crystal; space group; functional; alloy formation enthalpy from the F-43m parent compounds CdTe and ZnTe [meV/atom]
ZnCdTe2; P-4m2; LDA; 10.57